Crystal; Space group; Case; Theory; Remark; Result
rhombohedral ZrTi2VN4; #166; (11-20) slab, 7.5 Å thick film; GGA-PBEsol; -; density of electronic states g(E) within roughly 0.2 eV on either side of the Fermi level 0.585 states/eV per atom
monoclinic Al2TaNbO8; #8; -; r²SCAN; -; E_form -3.2 eV per atom
tetragonal Sc2AsSb; #123; -; GGA-PBEsol; -; frequency of the lowest Γ-point optical mode (negative values denote imaginary frequencies) 83.23 cm-1
BaAuO2; R-3m; (11-20) surface, 10.4 Å film; optB86b-vdW; -; WF 4.6 eV
monoclinic RbLiZnO2; #12; (110) slab, 12.7 Å thick film; GAM; -; conduction band minimum below the vacuum level 1.7 eV
tetragonal SrIr2SnSb; #129; substitutional As on the Sn site, As doping level: 25%; r²SCAN; -; density of electronic states g(E) within roughly 0.4 eV on either side of the Fermi level 0.527 states/eV per atom
orthorhombic AuAl; #62; (100) slab, 6.2 Å thick film; rVV10; -; γ_surf 1.1 J m-2
MgSbSe2I; C2/m; -; r²SCAN; -; average electron effective mass 0.34 m₀
NiAl2O4; I41/amd; Pb substituting for Al, 1 in 8; r²SCAN; -; "density of electronic states g(E) within roughly 0.4 eV on either side of the Fermi level 0.160 states/eV per atom; spin polarization ratio near the Fermi energy -54.79 %; net magnetic moment of the simulation cell (spin only) 8.1 μ_B; largest single-site spin moment (m_max) 1.656 μ_B"
rhombohedral Li4ZnN2; #166; (11-20) slab, 5.4 Å thick film; HSE; -; γ_surf 0.9 J m-2
tetragonal Sc5PtNi4; #123; (110) slab, 8.9 Å thick film; GGA-PBEsol; doubtful; density of electronic states g(E) within roughly 0.2 eV on either side of the Fermi level 0.683 states/eV per atom
monoclinic IST; #12; -; GGA-PBEsol; -; "lattice constant a 7.473 Å; lattice constant b 12.94 Å; lattice parameter c 4.330 Å"
B2 VTc; -; (110) slab, 4.2 Å thick film; r²SCAN; -; WF 4.5 eV
tetragonal HfZrTi3N5; #107; substitutional C on the N site (next to 1 Hf, 4 Ti and 1 Zr), C doping level: 4%; BEEF-vdW; -; density of electronic states g(E) within roughly 0.4 eV on either side of the Fermi level 0.420 states/eV per atom
orthorhombic TiNbSi; #46; -; PET-OMat-S (machine-learned potential); -; E_form -0.6 eV per atom
triclinic Pt5PdTe4S8; #1; -; r2SCAN+D3(BJ); -; "ρ_calc 8.029 g/cc; ⟨dNN⟩ 2.447 Å; lattice constant a 6.383 Å; lattice constant b 6.385 Å; lattice parameter c 11.04 Å; mean interatomic distance between sulfur and its 3 nearest neighbouring atoms 2.429 Å"
tetragonal Al2TeSe4; #87; neutral Se-on-Te antisite defect, simulation box of 28 atoms; r²SCAN; -; "average outward relaxation of the first-neighbor shell around the defect -0.145 Å; largest displacement magnitude among host-lattice atoms 0.145 Å"
PtRhNiAl3; I4/mmm; -; HSE12s; -; volume 13 Å3/atom
rhombohedral Ge2MnSe4; #166; substitutional Re on the Mn site, 1 in every 4 substituted; r2SCAN+rVV10; doubtful: two programs disagree under rVV10; "spin polarization ratio near the Fermi energy 31.16 %; net magnetic moment of the simulation cell (spin only) 13.15 μ_B"
BaLaMnNbO6; P1; neutral O vacancy (site 1 of 6), 30-atom cell; PBEsol+U; not the ground state; "net magnetic moment of the simulation cell (spin only) 15 μ_B; largest single-site spin moment (m_max) 4.589 μ_B"
triclinic Pd8CdGa3; #1; -; PET-OMat-S (machine-learned potential); -; volume 16 Å3/atom
rhombohedral dibarium nitride; #166; -; HSE; -; "density of electronic states g(E) within roughly 0.2 eV on either side of the Fermi level 0.373 states/eV per atom; average Fermi velocity 4.238 10⁵ m/s"
trigonal Cs2LaAgI6; #164; (10-10) slab, 21.7 Å thick film; MACE-MPA-0 (machine-learned potential); -; γ_surf 0.0 J m-2
rhombohedral MgZnGa4O8; #160; neutral O-site vacancy (next to 4 Ga), 28-atom supercell, elemental reference states; r²SCAN; -; energy of formation 5.5 eV
monoclinic VIr2Te6; #12; -; HSE; -; largest single-site spin moment (m_max) 2.333 μ_B
orthorhombic Nb6WIr; #38; -; r2SCAN+SOC; -; density of electronic states g(E) within roughly 0.4 eV on either side of the Fermi level 0.681 states/eV per atom
rhombohedral thallium tin trichloride; #148; neutral Tl-site vacancy, simulation box of 30 atoms; DFT-LDA; -; "theoretical largest gap near EF 2.844 eV; theoretical E_gap (HOMO-LUMO) 0.062 eV"
rhombohedral lithium azide; #166; (11-20) slab, 9.7 Å thick film; GGA-PBEsol; -; theoretical electronic band gap 3.5 eV
Hg8STe7; Fmm2; V substituting for Hg (site 2 of 4), 1 in 16; GGA-PBEsol; doubtful: the moment doesn't fit the electron count, so bands are partly filled on this k-mesh; "net magnetic moment of the simulation cell (spin only) 2.802 μ_B; largest single-site spin moment (m_max) 2.229 μ_B"
monoclinic CsKIn2I4; #10; neutral In-site vacancy (site 2 of 2), simulation box of 32 atoms; r2SCAN+rVV10; -; "net magnetic moment of the simulation cell (spin only) 1 μ_B; largest single-site spin moment (m_max) 0.175 μ_B"
tetragonal Sc5ZrAu4; #123; substitutional Ag on the Au site (site 2 of 2), 1 in every 16 substituted; rev-vdW-DF2; -; density of electronic states g(E) within roughly 0.4 eV on either side of the Fermi level 0.962 states/eV per atom
triclinic Rb4Au2O; #2; substitutional K on the Rb site (16-fold site), 1 in every 20 substituted; HSE; -; "theoretical largest gap near EF 1.536 eV; theoretical E_gap (HOMO-LUMO) 1.536 eV"